According to HSE, a Sr_{Zr}-Nb_{Zr} pair in monoclinic ZrO2 (P21/c) (charge -2, spin 1/2, about C1 symmetry, nucleus: O with 1 Nb at 2.04 Å and 2 Zr at 2.08 to 2.14 Å, 2.04 Å from the atom with the most spin) has a ¹⁷O A-tensor eigenvalue of smallest magnitude of -3.94 MHz, a ¹⁷O A-tensor eigenvalue of intermediate magnitude of 6.07 MHz, a ¹⁷O principal hyperfine coupling constant (largest in magnitude) of 7.78 MHz and an A_iso^core(¹⁷O) of 1.08 MHz.